Simulation summary

Within LAK on r²SCAN geometries, a Zn atom (bonded to 4 O; 4.00 Å from the defect) at an O vacancy (charge 0; the missing O was bonded to 1 In, 1 Ga and 2 Zn; nearest metals In at 1.7 Å, Zn at 1.9 Å, Zn at 2.1 Å, Ga at 2.6 Å and In at 3.3 Å) in InGaZnO4 in the amorphous state (remark: such values missed their lab check; a learned potential made the glass) is found to have a ⁶⁷Zn NMR quadrupolar coupling parameter C_Q of 16.3 MHz.